formula, symmetry, case, functional, remark, result
cubic molybdenum, "Im-3m, #229", "[111] tensile test under a steady hydrostatic tensile preload of 2 GPa, otherwise free to deform, stress and strain zeroed after preloading", DFT (r2SCAN), past the first instability in r2SCAN, minimum Mo–Mo distance at maximum stress among atoms that are neighbors in the unstrained crystal 2.67 angstrom; length of the longest original Mo–Mo bond at the stress maximum 3.42 angstrom
(40-43) twin–matrix interface in MoP (structure type WC), -, -, DFT (r2SCAN), -, shortest molybdenum-molybdenum distance 2.88 angstrom; minimum Mo–P separation 2.36 angstrom; shortest phosphorus-phosphorus distance 2.19 angstrom
C11b MoSi2 (311) twin boundary, -, -, DFT (r2SCAN), -, shortest molybdenum-molybdenum distance 2.83 angstrom; minimum Mo–Si separation 2.36 angstrom; shortest silicon-silicon distance 2.36 angstrom